A C atom (in a molecule with no bond to the surface; bonded to 3 H and C) of intact adsorbed EtI on OH-terminated amorphous SiO2 (4.1 OH nm⁻²) (coverage 0.69 per nm²) was studied in HSE06 ΔSCF on r2SCAN+rVV10 geometries (remark: its lab check passed, but had no case like this; one small patch, and a learned potential made the glass; the surface is metastable, as it has a lower form), where its core-level C 1s binding energy (from the vacuum level of the adsorbate-free surface, calibrated to one measured line) equals 290.23 eV.